Computed values

Formula; Symmetry; System; Method; Remark; Result
Sr2Zn3HgAl4; Amm2; -; PET-OMAD-S (machine-learned potential); -; bulk modulus K 58 GPa
trigonal Al2As3In2P; P3m1; -; rev-vdW-DF2; -; atomic volume 25 Å3/atom
tetragonal CLaMo2Si2; P4/mmm; +2.4% [110] uniaxial strain; PET-OMAD-S (machine-learned potential); -; "elastic strain energy 5.360 meV atom⁻¹; uniaxial tensile stress (negative in compression) 4.562 GPa"
monoclinic Al2Ga2S7Sr2Te; Cm; +2.4% [100] uniaxial strain; DFT-PBEsol; -; calculated band-gap energy 2.6 eV
tetragonal AlGaIn2N4; P-42m; ε_biax = -3% in the (001) plane, all other strains zero; GFN1-xTB (tight binding); -; "elastic strain energy 17.39 meV atom⁻¹; mean in-plane stress (negative in compression) -6.782 GPa"
tetragonal AgMgRbTe2; I-4m2; -1% [001] uniaxial strain; G0W0+BSE; -; BSE refractive index at 589 nm 2.669
Ta2Ag; P4/nmm; on the lattice of Ta2Pd; MACE-MPA-0 (machine-learned potential); without LO-TO splitting; highest Γ-point phonon frequency 161 cm^-1
cubic B6Si; -; -; PET-OMat-S (machine-learned potential); -; minimum optical phonon frequency ω_min at the Γ point (imaginary modes negative) -231.6 cm^-1
WC-type NbN; P-6m2; +1.2% shear strain between [11-20] and [0001]; DFT-r2SCAN; -; "avg. NN distance r_NN 2.219 Å; shortest bond length from N to its first coordination sphere 2.219 Å; distance from N to its farthest first-shell neighbor 2.242 Å"
trigonal AgCuLi; P3m1; -; DFT (LDA); -; atomic volume 13 Å3/atom
LiCoBr4; I-4; -; DFT-r2SCAN; -; bulk modulus K 8 GPa
rhombohedral Ca2Cl2S; R-3m; -; PET-OMat-S+D3(BJ) (machine-learned potential); -; atomic volume 25 Å3/atom
monoclinic H4S2SeTeY4; C2/m; at the lattice parameters of La4S2TeSeH4; DFT-r2SCAN; -; "minimum optical phonon frequency ω_min at the Γ point (imaginary modes negative) 69.25 cm^-1; direction-averaged optical dielectric constant 7.475; static refractive index n(0) averaged over directions 2.734"
Hf2V3Co; R-3m; -; revTPSS; -; calculated band-gap energy 0.0 eV
monoclinic Ag2GeSeTe; P2_1/m; -; revM06; -; calculated band-gap energy 1.7 eV
monoclinic LuO8ScTa2; C2; -; DFT-PBEsol; doubtful; CBM effective mass 1.43 m₀
tetragonal BiCu3S4; I-42m; -; PBEsol+D3; -; density of states within about 0.2 eV of the Fermi energy 0.613 states/eV per atom
monoclinic As3ScSe4Te2; Cm; at the lattice parameters of ScSb3Se4Te2; r²SCAN+D3(BJ); -; minimum optical phonon frequency ω_min at the Γ point (imaginary modes negative) -73.81 cm^-1
triclinic Cl4I2InNa3; P-1; -; DFT-HSE06; without LO-TO splitting; highest Γ-point phonon frequency 227 cm^-1
Ga6P2As3Sb; P-4m2; +3% biaxial strain in the (001) plane, other dimensions held; DFT-PBEsol; -; "elastic strain energy 19.08 meV atom⁻¹; mean in-plane stress (negative in compression) 4.202 GPa"
cubic LiRhSiTi; F-43m; -; PET-OMAD-S+D3(BJ) (machine-learned potential); -; formation energy -0.9 eV per atom
tetragonal Cd3Hg2Se5; I-4m2; under uniaxial strain of +2% in the [100] direction, other dimensions fixed; DFT-r2SCAN; -; minimum optical phonon frequency ω_min at the Γ point (imaginary modes negative) 18.89 cm^-1
PbAl4Sb4S; R3m; -; DFT-r2SCAN; -; formation energy -0.3 eV per atom
TiVGeSi3; C2; -; MS2; doubtful: it includes the strain energy of another functional's geometry; formation energy -0.4 eV per atom